{"formula": "bare Ru(0001) surface versus a methylated amorphous SiO₂ surface used to model SiOCH, with 2.8 Si-CH₃ and 1.4 OH per nm²", "case": "initial uptake of dicarbonyl(cyclopentadienyl)cobalt after the inhibitor acetylacetone (enol) (100 Pa; a full layer wherever it stays), precursor at 10 Pa", "xc": "transition-state theory on rev-vdW-DF2//r2SCAN+rVV10 (no better than guessing on published processes)", "remark": "this method missed its lab check on sticking probabilities; first steps on ideal surfaces, not a film's selectivity; one patch of a glass that a learned potential made; the slab may have a lower form; this approach missed its lab check on selectivity; uptake on Ru(0001) may be too high", "log10 of the ratio of the uptake rate on Ru(0001) to that on SiOCH at 150 °C": 8.0, "log10 of the ratio of the uptake rate on Ru(0001) to that on SiOCH at 250 °C": 6.3, "log10 of the ratio of the uptake rate on Ru(0001) to that on SiOCH at 350 °C": 5.2}